Simulation summary

formula  space group  functional  plasma frequency ωp [eV]  root-mean-square Fermi velocity [×10⁵ m/s]  resistivity–mean free path product (ρλ) [×10⁻¹⁶ Ω m²]  plasma frequency along the direction where it is lowest [eV]  maximum Drude plasma frequency [eV]  ρλ product along the best axis [×10⁻¹⁶ Ω m²]
MnTiZr  Imma  r²SCAN  2.37  1.97  20.4  2.10  2.68  17.5
Pt12CaB6  R-3m  r²SCAN  3.22  4.26  22.2  2.83  3.40  20.0